First-principles data

complex of one sulfur vacancy and 2 hydrogen atoms near the interface of amorphous HfO2 on single-layer WS2, located in the single layer of WS2, 1.5 Å off interface #1
functional: HSE06+D3(BJ)
remark: one site in one model; the passivant doesn't stay bonded at the defect; its depth differs with its charge; not checked against measurements
binding energy (positive if bound) relative to 2 separate atoms of interstitial H 0.4 Å into the monolayer WS2 (Fermi level at the VBM of monolayer WS2): -0.25 eV
binding energy (positive if bound) relative to 2 separate atoms of interstitial H 0.4 Å into the monolayer WS2 (Fermi level at mid-gap of monolayer WS2): -0.25 eV